Simulation summary

CH3C(CH2)CH2* decomposition to tmm* and H* over Cu(111), tmm: trimethylenemethane
functional: r²SCAN+rVV10//rev-vdW-DF2
remark: the same calculation in rev-vdW-DF2 missed its lab check
forward activation barrier from the adsorbed reactant: 0.98 eV

gas-phase reaction WCl3(OH)⁻ → WCl2(OH) + Cl⁻
functional: ωB97M-V//ωB97X-D3(BJ)
remark: not checked against measurements
dissociation energy (T = 0 K): 2.31 eV

gas-phase oxidative addition Ru(C2H5)Cp(CO) + NH3 → RuH(C2H5)(NH2)Cp(CO)
functional: ωB97X-D3(BJ)
entropy of reaction at 298 K and 1 bar: -150.9 J/(mol K)
zero-point energy correction to the reaction enthalpy: 7.2 kJ/mol

an interstitial O2 molecule in amorphous In-Ga oxide (In:Ga = 2:1), at a site beside a void where it rests at charge 0 as a triplet O2 molecule, with O bonded to no metal, and O bonded to no metal, Fermi level at the conduction band minimum, against O2 gas
functional: HSE06 (relaxed in HSE06)
remark: a learned potential made the glass; not checked against measurements, and a related check on crystals missed; without dispersion; one site in one model; includes a lasting rearrangement of the glass
energy of formation for charge state -2: 0.78 eV

the gas-phase abstraction AlH(CH3)2 + CH3 → AlH(CH2)(CH3) + CH4
functional: ωB97X-D3(BJ)
Hirshfeld charge of Al in the first product: 0.52 e
r_C–H (new bond in product 2): 1.10 angstrom
Mayer's bond order for the new carbon-hydrogen bond in the second-listed product: 1.00
C Hirshfeld charge (product 2): -0.17 e

interstitial H near the interface of amorphous Al2O3 on amorphous InGaZnO4, 6.5 Å into the amorphous InGaZnO4 from interface 2, bonded to 1 O at charge +1, bonded to 2 Zn at charge -1
functional: HSE06 hybrid DFT
remark: one site in one model
net spin moment of the cell at charge +1: 0.00 Bohr magnetons
shortest bond length of the H atom, to O, charge state +1: 0.984 angstrom
intrinsic atomic orbital (IAO) partial charge of H in charge state +1: 0.38 e

the reaction BH3* → BH2* + H* on Mo(110) precovered with 2.9 (CH3)3CN per nm², 1.75 nm² cell
functional: harmonic transition-state theory on rev-vdW-DF2
remark: this method missed its lab check on clean surfaces' barriers; the barrier may be too high, as the path starts above the reactants' lowest state; any barrier to entering the layer is left out
log₁₀ of the reaction probability per gas-surface collision at 300 °C, without blocking by the layer: 0.0

gaseous GaCl2(OiPr), name: dichloro(isopropoxo)gallium
functional: ωB97M-V//ωB97X-D3(BJ)
remark: not checked against measurements; the ion is at best metastable
adiabatic IE: 9.63 eV

Ni/Si-terminated NiSi(111) with adsorbed SiH2F
functional: rev-vdW-DF2
q_ads (Bader): -0.01 e
adsorbate-induced work function change, one adsorbate per 1.16 nm²: 0.08 eV
ω_max of the adsorbate (harmonic): 2155 cm-1

Co_2 on clean tetragonal W2N(001) (β-Mo2N structure), lowest energy found, reactions with the surface allowed
functional: r²SCAN+rVV10
remark: this method missed its lab check; it reacts with the surface, and a lower structure may well be missing; the slab's magnetism may be an artefact; the surface is metastable, as it has a lower form
energy gain per atom on clustering of isolated adatoms (positive if clustering is favourable): -0.09 eV
mean adsorption energy per atom relative to free atoms (positive = exothermic): 4.96 eV

bare m-HfO2(-111) surface, ordered monolayer of the carboxylic acid C12H24O3 (R-COOH → RCOO* + H*, R = 11-hydroxyundecyl, H* on a surface anion)
functional: optB88-vdW on rev-vdW-DF2 geometries
remark: not checked against measurements; a small difference, which magnifies errors
ΔE per added molecule (2.29 → 4.58 molecules/nm², ΔE < 0 favorable): -3.2 eV

reaction Co(tmeda)* → Co* + tmeda* on Si-terminated CoSi2(111) precovered with 16.1 Si per nm², 1.12 nm² cell, tmeda: tetramethylethylenediamine
functional: optB88-vdW//rev-vdW-DF2
remark: this method puts whole depositions too far uphill
ΔEr (each adsorbed species calculated separately): 0.75 eV

SiH4 adsorbed on silicon (100)-(2×1) terminated with one Br per dimer atom, molecular adsorbate, areal density 0.85 nm⁻²
functional: CCSD(T)-corrected RPA+rSE//r²SCAN+rVV10
remark: not checked against measurements
ΔE_ads (negative means binding): -0.16 eV

wz-Al0.75Sc0.25N with Si and compensating vacancies on 6.25% and 2.08% of the cation lattice sites, respectively, (0001) film, εxx = εyy = -2%, single SQS cell (Al32Sc12Si3N48), single ferroelectric domain
functional: DFT (PBEsol)
remark: not checked against measurements
piezoelectric stress constant e33: 1.75 C m⁻²
piezoelectric stress constant e31: -0.69 C m⁻²
piezoelectric stress constant e15: -0.45 C m⁻²
effective e31 of a clamped film: -1.48 C m⁻²

Pca2₁ Hf0.5Zr0.5O2 with 3.12% Mg on cation sites, compensated by vacancies on 1.56% of O sites, -1% biaxial strain relative to the polar phase's (001) plane, lowest-energy orientation for this phase, one Zr16Hf15MgO63 SQS cell
functional: DFT (PBEsol)
remark: not checked against measurements
min(apc, bpc, cpc): 4.983 angstrom
second-longest pseudocubic lattice parameter: 5.101 angstrom
longest pseudocubic lattice parameter: 5.181 angstrom

alpha-quartz silica (P3221), C-O pair (C_Si–O_i), charge +1, spin 1/2, about C1 symmetry, nucleus: O with 1 O at 1.33 Å, part of the defect and with the most spin
functional: HSE06 hybrid DFT
principal component of A(¹⁷O) with the smallest absolute value: 77.1 MHz
intermediate-magnitude principal value of the ¹⁷O hyperfine tensor: 78.4 MHz
¹⁷O HFC principal value Aii (greatest in magnitude): -290 MHz
core correction A1c to the ¹⁷O Fermi-contact hyperfine coupling: 102 MHz